{"compound": "adsorbed S atom on Al3Ti(110) with Al termination", "system": "S areal density 1.4 nm⁻², minimum-energy site", "method": "r²SCAN+rVV10 on rescaled rev-vdW-DF2 geometries", "remark": "the same calculation in rev-vdW-DF2 missed its lab check on pure metals", "adsorption energy E_ad of sulfur with μ_S = E(H2S) − E(H2) (gas-phase molecules, E_ad < 0 exothermic) [eV]": -2.10}
{"compound": "amorphous indium-zinc oxide (1:5 In:Zn)", "system": "Zn atom (bonded to 5 O; to 4 O without the defect; 3.63 Å from the defect) at an O vacancy (charge +2; the missing O was bonded to 4 Zn; nearest metals Zn at 2.1 Å, Zn at 2.4 Å, Zn at 2.5 Å, Zn at 3.1 Å and Zn at 3.2 Å)", "method": "r2SCAN", "remark": "such values missed their lab check; a learned potential made the glass; includes a lasting rearrangement of the glass", "⁶⁷Zn NQCC (C_Q) [MHz]": 18.9, "asymmetry parameter η of the electric field gradient tensor": 0.63}
{"compound": "vapor-phase conversion of GeH(CH2CH3)3 and Zn(C2H5)2 into Ge(CH2CH3)4 and ZnH(C2H5) by exchange of ligands", "method": "ωB97X-D3(BJ)", "r(Ge–C) for the bond formed in the first product [angstrom]": 1.96, "MBO(Ge–C) for the new bond in the first product": 1.03, "q_Ge (Hirshfeld, product 1) [e]": 0.38, "new Zn–H bond length in the second product [angstrom]": 1.54, "Mayer bond order (MBO) of the newly formed Zn–H bond in the second product": 0.94, "net charge on Zn in the second product from Hirshfeld population analysis [e]": 0.41}
{"compound": "vapor-phase conversion of MoBr4 into MoH(CH3O)Br4 via CH3OH oxidative addition", "method": "transition-state theory with Eckart tunneling on PBE0-D3(BJ)//ωB97X-D3(BJ)", "remark": "the same calculation in ωB97M-V missed its lab check on rates; spin-contaminated; needs a change of spin, so may be far slower; may be far slower at low pressure", "log10 k_HPL (singlet pathway, T = 100 °C, k in cm³/molecule/s)": -40.5, "log10 k_HPL (singlet pathway, T = 200 °C, k in cm³/molecule/s)": -34.9, "log10 k_HPL (singlet pathway, T = 300 °C, k in cm³/molecule/s)": -31.2, "log10 k_HPL (singlet pathway, T = 400 °C, k in cm³/molecule/s)": -28.5}
{"compound": "a 5-atom Mn cluster on Al(111)", "method": "r²SCAN+rVV10", "remark": "this method missed its lab check; reactions weren't searched for, so a lower one may exist", "energy of the surface-bond-breaking configuration relative to the lowest-energy intact configuration [eV]": -0.08}
{"compound": "(100)-oriented NiO with a clean surface", "system": "reaction NiCl2(py)* + pyridine(g) → NiCl2(py)2* (py = pyridine) at a top Ni atom (originally bonded to 5 O), 1.38 nm² slab cell", "method": "rev-vdW-DF2//r²SCAN+rVV10", "remark": "not checked against measurements", "reaction energy for uptake of the ligand [eV]": -0.68}
{"compound": "cubic AlN", "space_group": "F-43m", "system": "Zn_Al at the ISF on the (111) plane, net charge -1 e", "method": "HSE06 on r²SCAN geometries (VASP)", "remark": "not checked against measurements; uncertain by about 0.02 eV from the potential step across the fault", "dopant segregation energy at the site closest to the fault plane, taken from the side of the polar fault with the lower dopant energy, negative values meaning segregation is favored [eV]": 0.371, "minimum segregation energy over sites near the planar fault, for the side of the polar fault on which the defect has the lower energy, negative if bound to the fault [eV]": -0.013}
{"compound": "amorphous In-Zn oxide (In:Zn = 5:1)", "system": "In atom (bonded to 5 O; to 6 O without the defect; 2.65 Å from the defect) at an O vacancy (charge 0; the missing O was bonded to 3 In; nearest metals In at 1.5 Å, In at 1.9 Å, In at 2.7 Å, In at 2.8 Å and Zn at 2.9 Å)", "method": "HSE06 on r²SCAN geometries", "remark": "such values missed their lab check, which had only other elements; a learned potential made the glass; the sign means little, as η is near 1", "¹¹⁵In NMR quadrupolar coupling parameter C_Q [MHz]": 264}
{"compound": "α-cristobalite SiO2(101) with 4.9 single silanols per nm²", "system": "Sb atom (in C5H14OSbSiTe; bonded to O and Te, and to O of the surface) of the adsorbed product of the step O-Sb(OEt)2* + Te(SiMe3)2 → O-Sb(OEt)(Te(SiMe3))* + SiMe3(OEt) (earlier: Sb(OEt)3 binds at O-H and loses OEt as EtOH), coverage 0.61 per nm²", "method": "r²SCAN ΔSCF on r²SCAN+rVV10 geometries", "remark": "not checked against measurements; the product may have lower forms", "initial-state part of the Sb 3d5/2 shift (relative to Sb bonded to 3 O in gaseous Sb(OEt)3) [eV]": 0.96}
{"compound": "hydroxylated monoclinic HfO2(-111), with 2.3 terminal OH and 2.3 bridging OH per nm²", "system": "reaction O-H* + O-SiCl3* → (O)2SiCl2* + HCl (later ligand exchange; following O-H* + SiCl4 → O-SiCl3* + HCl; the grafted Si is bonded to two O of the surface), A_cell = 1.31 nm²", "method": "rev-vdW-DF2//r²SCAN+rVV10", "remark": "r2SCAN+rVV10 missed its lab check on barriers; other bonds change too; the forward barrier counts from a state in which a bond has already changed; the path ends above the lowest product, and the step's own rise may be far lower; the saddle may be that of another motion", "overall E_a (max. rise from any state to a later state, incl. desorption) [eV]": 1.42}
{"compound": "Nb-for-Zr substitution in amorphous Zr41Si11N48", "system": "arithmetic mean over sites", "method": "RPBE on r²SCAN geometries", "remark": "not checked against measurements; a learned potential made the glass", "E_f of the substitutional defect relative to bulk Nb and bulk Zr [eV]": 1.16}
{"compound": "SiH2Cl2/diamond(100)-2×1 (bare, symmetric dimers)", "system": "not dissociated, surface concentration 0.99E14 cm-2", "method": "r²SCAN+rVV10", "remark": "a lower magnetic state wasn't used; at best metastable, as a reacted form is lower in r2SCAN+rVV10", "Bader charge on the adsorbate (net, positive for electron loss) [e]": -0.01, "adsorption-induced vacuum level shift [eV]": -0.40}
{"compound": "amorphous gallium-zinc oxide (1:2 Ga:Zn)", "system": "Zn atom (bonded to 3 O and 1 H; to 4 O without the defect; 1.68 Å from the defect) at interstitial H (charge -1; as H on metal; nearest metals Zn at 1.6 Å, Zn at 1.7 Å, Zn at 2.9 Å, Zn at 3.1 Å and Ga at 3.2 Å)", "method": "LAK on r²SCAN geometries", "remark": "such values missed their lab check; a learned potential made the glass; usually not the lowest form at this charge", "⁶⁷Zn NQCC (C_Q) [MHz]": -14.8}
{"compound": "near-interface Ge dangling-bond defect backed by one Ge and two Si at SiO2 on relaxed Si0.75Ge0.25(001)", "system": "0.9 Å into the Si0.75Ge0.25 from interface 1, total charge 0, reaction: Ge• + NH3 → Ge-NH2 + H", "method": "r2SCAN", "remark": "one path at one site in one model; the bonds that change differ from those named; the released atom ends up bonded, not free; not checked against measurements", "E_TS relative to neutral DB + NH3(g) [eV]": 0.98, "relative energy of the final state (zero: separated neutral dangling bond and NH3 gas molecule) [eV]": 0.93}
{"compound": "InP (F-43m) with F on 3.12% of the P sites (6.1×10²⁰ cm⁻³)", "system": "periodic array of neutral dopants, at the undoped r2SCAN+rVV10 lattice, site symmetry mm2, no spin-orbit coupling", "method": "HSE06 on r²SCAN geometries", "remark": "not checked against measurements", "calculated undoped band-gap energy E_g0 [eV]": 1.397}
{"compound": "single S adatom on a WSe2 monolayer", "method": "r²SCAN+rVV10", "d_min(adatom–Se) at the lowest-energy adsorption site [angstrom]": 2.09, "vertical distance above the outermost atom of the clean surface, at the minimum-energy site [angstrom]": 1.98, "net Bader charge at the lowest-energy adsorption site [e]": -0.39, "adatom local spin magnetic moment, magnitude, by Hirshfeld analysis at the energetically most favorable site [μ_B]": 0.00}
{"compound": "first transition state in the aqueous cleavage of the Ge-Ge bond of Ge(GeH3)3-GeH3 (a cluster model of germanium) by water (helped by NH3)", "system": "3 further explicit waters, etchant at 1 mol/L, direct path with no adduct; at this point: Ge-O forms, Ge-Ge breaks and 2 H transfers", "method": "B3LYP-D4/C-PCM", "d(Ge–Ge) for the bond to the leaving group [angstrom]": 2.752, "unsigned wavenumber of the imaginary mode [cm-1]": 56, "d(Ge–O) of the forming bond [angstrom]": 2.112, "angle between the incoming and leaving groups at the reaction center [deg]": 178}
{"compound": "hydroxylated α-Al2O3(0001) termination with 15.3 μ-OH/nm²", "system": "surface O atom (bonded to 2 Al, and to Al of the adsorbate; level with the adsorbate-free surface's top heavy atom; one of 2 alike) beside the adsorbed product of the step O-H* + O-AlBr2* → (O)2AlBr* + HBr (earlier: AlBr3 monomer binds at O-H and loses Br as HBr), surface coverage 0.73 nm⁻²", "method": "HSE06 ΔSCF on r²SCAN+rVV10 geometries", "remark": "its lab check passed, but had no case like this; the product may have lower forms", "O 1s core-level binding energy (CLBE, from the surface's pre-adsorption vacuum level, aligned to one measured peak) [eV]": 534.04, "E_B(O 1s) − E_B(substrate O 1s) [eV]": -0.12}
{"compound": "the aqueous cleavage of the B-O bond of B(OH)2-OPO(OH)2 (a cluster model of borophosphosilicate glass) by water (helped by H3PO4)", "system": "3 further explicit waters, etchant at 1 mol/L, associative path", "method": "LC-ωPBE-D3(BJ)/SMD//B3LYP-D4", "remark": "this method missed its lab check", "ΔG_RC relative to isolated reactants (T = 25 °C) [kJ mol⁻¹]": -12.4}
{"compound": "orthorhombic NiGe", "space_group": "Pnma", "system": "structure type MnP, b < a < c, shear plane (101), shear direction [010], all other σ_ij = 0", "method": "r2SCAN", "small-strain shear modulus [GPa]": 98}
{"compound": "the reaction [CH3][N]1[SiH]2[N]([CH3])[C]12[CH3]* → cyclo[C(CH3)(NCH3)N(CH3)SiH]* on Ni(111)", "method": "rev-vdW-DF2", "remark": "not checked against measurements", "Δ_rE for separately adsorbed species [eV]": 1.02}
{"compound": "ScF3(100) at its fivefold site", "system": "ligand transfer F* + SiBr4 → Br* + SiFBr3, which hands Br to a top Sc atom (originally bonded to 5 F), 1.62 nm² cell", "method": "transition-state theory on ωB97M-V//r²SCAN+rVV10", "remark": "r2SCAN+rVV10 missed its lab check on barriers", "log10 of the reaction rate per free site (s⁻¹) from the gas at 1 Torr and 250 °C": 4.2, "log10 of the reaction rate per free site (s⁻¹) from the gas at 1 Torr and 350 °C": 3.6, "lg(k/s⁻¹) at 150 °C, reactant already adsorbed": 9.6, "lg(k/s⁻¹) at 250 °C, reactant already adsorbed": 10.0, "lg(k/s⁻¹) at 350 °C, reactant already adsorbed": 10.3}
{"compound": "amorphous In2O3 (a-In2O3)", "system": "O atom (bonded to 3 In; 3.75 Å from the defect) at an O vacancy (charge +2; the missing O was bonded to 4 In; nearest metals In at 2.1 Å, In at 2.1 Å, In at 2.6 Å, In at 3.0 Å and In at 3.5 Å)", "method": "HSE06 on r²SCAN geometries", "remark": "such values missed their lab check; a learned potential made the glass", "¹⁷O quadrupolar coupling constant C_Q [MHz]": 5.48}
{"compound": "the reaction Mo(N(CH3)2)4(g) + 6 SiH2I2(g) → MoSi2(s) + 4 SiHI3(g) + 4 CH3NCH2(g) + 6 H2(g)", "method": "ωB97M(2) with measured sublimation enthalpies and rev-vdW-DF2's formation energy of the solid", "remark": "the same calculation in ωB97M-V missed its lab check", "Δ_rH(298 K) [eV]": 0.52}
{"compound": "ordered Hf0.5Zr0.5O2", "space_group": "Pc", "system": "Mg_Hf, polar orthorhombic phase, Hf and Zr in alternate (001) planes, charge -1, C1 symmetry, atom: the defect's Mg, with 7 O as neighbours", "method": "RPBE at r²SCAN's lattice", "highest single-atom vibrational wavenumber with all other atoms frozen [cm-1]": 331}
{"compound": "aqueous cleavage of the Ge-Ge bond of GeH2-Ge on an edge of a ten-atom cage cut from germanium and capped with H, as on a (100) face (a cluster model of germanium) by HF", "system": "direct reaction in 1 M etchant without forming an adduct, 3 extra explicit solvent waters", "method": "ωB97M-V/C-PCM//B3LYP-D4", "remark": "this method missed its lab check; ωB97M-V's barriers for Ge and SiGe are far above those from measured etch rates", "largest free energy barrier at 25 °C measured from the reactants or any preceding minimum [kJ mol⁻¹]": 173.0, "lg(k/s⁻¹) per bond from Eyring theory at 25 °C and c(etchant) = 1 mol/L": -17.5}
{"compound": "α-GaN", "system": "Cd_Ga-S_N pair, charge 0, Cs symmetry, local vibrational mode: the highest of 3, in a phonon gap", "method": "HSE06 at r²SCAN's lattice", "remark": "its lab check passed, but had no case like this", "harmonic vibrational frequency [cm-1]": 426}
{"compound": "β-phase Si3N4 (0001) surface with areal densities of 6.0 NH2/nm² and 6.0 NH/nm²", "system": "band of the Si-N stretch of NH2 bonded to Si (2 modes per cell) at the reacting site after the step N-H* + Si(nPr)Cl3 → N-Si(nPr)Cl2* + HCl, 1.5 nm² per periodic cell", "method": "r²SCAN+rVV10", "remark": "such values missed their lab check in r2SCAN+rVV10; the product may have lower forms", "harmonic vibrational frequency of the band's lowest mode [cm-1]": 838, "harmonic wave number of the uppermost mode in the band [cm-1]": 853, "harmonic frequency ω seen with the IR field perpendicular to the surface plane [cm-1]": 852, "harmonic wavenumber ν̃ probed by an in-plane electric field [cm-1]": 840}
{"compound": "gaseous Hf(NMe2)3(OH)", "system": "name: tris(dimethylamido)(hydroxo)hafnium", "method": "G0W0@ωB97X-D3(BJ)//ωB97X-D3(BJ)", "remark": "not checked against measurements", "E_B of occupied level 13 (numbered from the HOMO, degenerate levels grouped) [eV]": 26.8, "E_B of occupied level 14 (numbered from the HOMO, degenerate levels grouped) [eV]": 29.4}
{"compound": "near-interface N dangling bond back-bonded to two Si and one Ga for Si3N4 on polar Al0.25Ga0.75N faces", "system": "1.5 Å into the amorphous Si3N4 from interface 1, the metal face, (0001), of Al0.25Ga0.75N against Si3N4, total charge 0, reaction: N-H + H′2 → N-H′ + HH′", "method": "HISS + transition-state theory with a kT/h prefactor", "remark": "one path at one site in one model; not checked against measurements", "log10(k_forward [s⁻¹]), ZPE included, at 125 °C": -6.1, "log10(k_forward [s⁻¹]), ZPE included, at 400 °C": 1.9, "base-10 logarithm of the reverse rate constant (s⁻¹) including zero-point energy at 125 °C": -6.1, "base-10 logarithm of the reverse rate constant (s⁻¹) including zero-point energy at 400 °C": 1.9}
{"compound": "interstitial H near the Ge(110)/GeO2 interface", "system": "4.8 Å into the amorphous GeO2 from interface 2, bonded to 1 O at charge +1, bonded to 1 O at charge -1, Fermi level at the VBM of Ge, against H2 molecules", "method": "r2SCAN", "remark": "one site in one model; the H stays a proton, with its electrons on the stack's own atoms; not checked against measurements", "formation energy, charge state 0 [eV]": 1.18}
{"compound": "amorphous InGaZnO_x (In/Ga/Zn molar ratio 3/2/1)", "system": "Ga atom (bonded to 4 O; 3.00 Å from the defect) at interstitial H (charge -1; as H on metal; nearest metals Zn at 1.8 Å, In at 1.9 Å, Ga at 2.6 Å, Ga at 3.0 Å and In at 3.0 Å)", "method": "HSE06 on r²SCAN geometries", "remark": "such values missed their lab check; a learned potential made the glass; usually not the lowest form at this charge", "nuclear quadrupole coupling constant C_Q of ⁷¹Ga [MHz]": -8.8}